- glassy InGaZnO4, Zn atom (bonded to 5 O; 3.61 Å from the defect) at an O vacancy (charge 0; the missing O was bonded to 3 In and 1 Zn; nearest metals In at 1.5 Å, In at 2.0 Å, In at 2.4 Å, Zn at 2.5 Å and Zn at 3.1 Å): LAK on r2SCAN geometries (remark: such values missed their lab check; a learned potential made the glass; the sign means little, as η is near 1) quadrupole coupling C_Q of ⁶⁷Zn 24.9 MHz
- the gas-phase protolysis Al(CH3)2Cl + CH3OH → Al(CH3O)(CH3)Cl + CH4: transition-state theory with Eckart tunneling on ωB97M-V//ωB97X-D3(BJ) (remark: this method missed its lab check on rates; overstated, as the saddle lies below the reactants) log10 of the reaction probability per collision (100 °C, high-pressure limit) -2.6, log10 of the reaction probability per collision (200 °C, high-pressure limit) -3.2, log10 of the reaction probability per collision (300 °C, high-pressure limit) -3.5, log10 of the reaction probability per collision (400 °C, high-pressure limit) -3.7
- 6-layer stack of InSe in AbbA BccB AbbA BccB AbbA BccB stacking, stacking written from the bottom layer up, anion sites capitalized: HSE06 on r2SCAN+rVV10 geometries (remark: not checked against measurements) share of the conduction band minimum on layer 5 from the bottom 17 %, share of the conduction band minimum on layer 6 from the bottom 9 %
- Si–O bond scission in SiO* to give Si* and O* on Ni/Si-terminated NiSi(111): RPBE//rev-vdW-DF2 (remark: not checked against measurements) reaction energy (each species adsorbed separately) -0.09 eV
- diamond cubic silicon in Fd-3m, arsenic interstitial defect, net magnetization 1 μB (q = 0), 0 μB (q = -1): DD-r2SCAN (remark: one vibration describes it poorly; such values missed their lab check) Huang Rhys factor (charge 0, from the geometry of charge -1) 12, effective phonon energy (charge 0, along the 0/-1 configuration coordinate) 10 meV, Huang Rhys factor (charge -1, from the geometry of charge 0) 12, effective phonon energy (charge -1, along the 0/-1 configuration coordinate) 10 meV
- F-terminated wurtzite ZnO(10-10) with 11.9 F/nm², reaction Zn(SCH3)* + F* → Zn vacancy + ZnF(SCH3)(g) at a top Zn atom (originally bonded to 4 F and 1 O), surface unit cell of 1.34 nm²: rev-vdW-DF2//r2SCAN+rVV10 (remark: not checked against measurements; the surface is metastable, as it has a lower form) desorption energy of the etch product 2.64 eV
- bulk solid Nb4Cl16F4, P-1 phase, molecular solid, 1 formula unit in each primitive cell: rev-vdW-DF2 density 2.702 g/cm³, lowest optical phonon wavenumber at Γ 33 cm-1
- perovskite SrHfO3 with 1 Mg and 2 Nb both substituting for Hf per 8 formula units, lowest-energy config. found, stress = 0, SG P-1, pseudocubic a ≤ b ≤ c: PBEsol on r2SCAN+rVV10 geometries (remark: not checked against measurements) mean Born effective charge of O along a -2.75 e, mean Born effective charge of O along b -2.71 e, mean Born effective charge of O along c -2.73 e
- (Ga, F) co-substituted perovskite BaTiO3 (1 Ga on Ti sites and 1 F on O sites per 8 formula units), stress-free monoclinic Cm phase, most stable ordering found, pseudocubic frame with a ≤ b ≤ c: PBEsol (remark: not checked against measurements; the cell is polar, so this may be a frozen ferroelectric's response; includes local shifts around the defects) ionic polarization from formal charges 18.7 μC/cm²
- MoO2Cl2* + B* → MoO2Cl* + BCl* on Mo(110): rev-vdW-DF2 (remark: this method missed its lab check) activation barrier from the separately adsorbed reactants 0.93 eV
- elementary step C2H2* → 2CH* on the Rh(111) surface: harmonic transition-state theory on r2SCAN+rVV10//rev-vdW-DF2 (remark: the same calculation in rev-vdW-DF2 missed its lab check on barriers; the slab's lower magnetic state isn't used) log10 of the forward rate constant in s⁻¹ (200 °C) 6.3, log10 of the forward rate constant in s⁻¹ (300 °C) 7.4, log10 of the forward rate constant in s⁻¹ (400 °C) 8.2, log10 of the backward rate constant in s⁻¹ (300 °C, per site at unit coverages) 2.1, log10 of the reaction probability per collision from the gas (300 °C) 0.0
- CHCC on Co/Si-terminated CoSi(100): optB88-vdW//rev-vdW-DF2 (remark: the same calculation in rev-vdW-DF2 missed its lab check) formation energy (against CH4(g) and H2(g)) 4.75 eV
- amorphous In-Ga-Zn oxide (In:Ga:Zn = 1:3:2), O atom (bonded to 1 In, 2 Ga and 1 Zn; 2.83 Å from the defect) at an O vacancy holding one H (charge +1; as H on metal; the missing O was bonded to 3 Ga and 1 Zn; nearest metals Ga at 1.8 Å, Ga at 2.2 Å, Ga at 2.3 Å, Zn at 2.3 Å and Ga at 2.9 Å): r2SCAN (remark: not checked against measurements; a learned potential made the glass; without the cell's charged background, about 0.2 eV higher per unit of positive charge; with the core hole its sign may differ) initial-state O 1s binding-energy shift (relative to its element's mean in the defect-free film) 0.53 eV, initial-state O 1s binding-energy shift (relative to the same atom without the defect) 0.24 eV
- a-HfO2 (6.7 OH/nm²), reaction O-[C3H9Si]* + Hf(NEtMe)4 → O-Hf(NEtMe)3* + [C3H9Si]NEtMe (Hf(NEtMe)4 = tetrakis(ethylmethylamido)hafnium) at a full inhibitor layer of (dimethylamino)trimethylsilane (bound by SiMe3(NMe2) + H* → SiC3H9* + C2H7N; 2.5 per nm²), less one molecule per cell,, 1.19 nm² surface unit cell, gas-phase pressure of 10 Pa: transition-state theory on r2SCAN+rVV10 (remark: not checked against measurements; crowded by its periodic images; one patch of a glass that a learned potential made; other bonds change too; with estimated vibrations) log10 of the net rate per site in s⁻¹, ignoring competing reactions (150 °C) -11.0, log10 of the net rate per site in s⁻¹, ignoring competing reactions (250 °C) -10.6, log10 of the net rate per site in s⁻¹, ignoring competing reactions (350 °C) -10.2
- the gas-phase dissociation SnEt4⁺ → SnEt3 + C2H5⁺: ωB97M-V//ωB97X-D3(BJ) (remark: not checked against measurements) dissociation energy at 0 K 2.82 eV
- hydroxylated β-Ga2O3(010), with 5.8 terminal OH and 5.8 bridging OH per nm², etch step *Ga + *OH + HF(g) → *Ga-F + H2O(g) (HF turning OH into H2O), 1.37 nm² supercell: rev-vdW-DF2//r2SCAN+rVV10 (remark: not checked against measurements; a better way to the gas may need less) desorption energy of the gaseous product 1.01 eV